DFT results

Fe₂CoPdNi₂, (100) thin film, around 11 Å in thickness, indices relative to the ordered structure's axes, outermost Ni exchanged for Au
functional: HSE12s
magnetic moment per atom: 1.72 μB per atom

holmium dodecaboride (HoB₁₂) (Fm-3m), (001) surface plane, slab thickness = 7.4 Å
functional: LDA+U+SOC
magnetic moment per atom: 0.30 μB per atom